Compound & Space group & Theory & Formation energy [eV/atom] \\
\hline
Mo$_{4}$Se$_{5}$Te$_{3}$ & Pm & PET-OMat-S+D3(BJ) (machine-learned potential) & -0.5 \\